RPBE//rev-vdW-DF2 gives CH3C(CH3)NH2* → CH3C(CH2)NH2* + H* on Rh(111) a reaction barrier measured from the adsorbed reactant of 0.71 eV.

r²SCAN+rVV10//rev-vdW-DF2 gives *SiHCl → *SiH + *Cl on TaSi2(10-12) (Si-terminated) (remark: the same calculation in rev-vdW-DF2 missed its lab check) a reaction barrier measured from the adsorbed reactant of 0.76 eV.

optB88-vdW//rev-vdW-DF2 predicts that CCOH* → CCO* + H* on Ru(10-11) (remark: the same calculation in rev-vdW-DF2 missed its lab check) has a reaction barrier measured from the adsorbed reactant of 1.07 eV.

rev-vdW-DF2 predicts that H transfer from adsorbed cyclo[CH2CH2CH2CHCHCH] to the Ir(111) surface to form adsorbed chd (chd: 1,3-cyclohexadiene) (remark: this method missed its lab check) has a reaction barrier measured from the adsorbed reactant of 0.58 eV.